First-principles data

| Formula | Symmetry | System | Method | Computed widest gap near the Fermi level [eV] | Computed gap between filled and empty levels [eV] | experimental value |
|---|---|---|---|---|---|---|
| Ga3Al2As5 | Cm, no. 8 | P_As (site 1 of 5), 1-in-15 replacement | TASK | 1.957 | 1.957 | Al0.40Ga0.60As (alloy, F-43m): band gap = 1.92 eV (film, 296 K, band-edge photoluminescence peak energy, composition by AES) |
| Ge11Si | Pm | - | r²SCAN+D3(BJ)-ATM | 0.481 | 0.481 | - |
| Hg2Zn2SeTe3 | P3m1, no. 156 | neutral Va_Zn (site 2 of 2), 32 atoms per supercell | HSE06 hybrid DFT | 0.559 | 0.000 | - |
| Na4BaAs2 | R-3m | - | HSE06 hybrid DFT | 1.204 | 1.204 | - |